WC predicts that CuHfZr (space group P4/nmm, No. 129) has an electronic density of states near the Fermi level (within about 0.2 eV) of 0.608 states/eV per atom. revTPSS gives NbMoIr6 (space group P-6m2) (+0.8% uniaxial strain along [1-100]) (remark: doubtful: the average over energy may be far from the value at the Fermi level itself, and can even change the other way) an electronic density of states near the Fermi level (within about 0.2 eV) of 0.489 states/eV per atom.